Calculated properties

When YbCd₂P₂ (space group P3̄m1, No. 164) is calculated with DFT-PBEsol, the computed E_gap is 0.00 eV.
When L12 TiPd₃ (-1.2% [111] uniaxial strain) is calculated with HSE12s, the computed E_gap is 0.00 eV.
We ran rVV10 on C₂₀H₁₃Br₂As (space group P1̄, No. 2) and found that its computed E_gap is 2.89 eV.
We ran hybrid DFT (HSE06) on WNi₄Al₃ (space group I4/mmm, No. 139) and found that its computed E_gap is 0.00 eV.
When CH₄N₂Se (space group Pmc2₁, No. 26) is calculated with HSE06+D3, the computed E_gap is 4.03 eV.
We ran HSE06+D3 on Sn₂PtS₃Se₃ (space group P3m1, No. 156) and found that its computed E_gap is 1.01 eV.
We ran hybrid DFT (HSE06) on SrCrO₂ (space group P4/mmm, No. 123) (in the unit cell of SrCuO₂) (remark: doubtful) and found that its computed E_gap is 0.36 eV.
When Cs₂BaSrTe₂F₂ (space group P4mm, No. 99) is calculated with hybrid DFT (HSE06), the computed E_gap is 1.94 eV.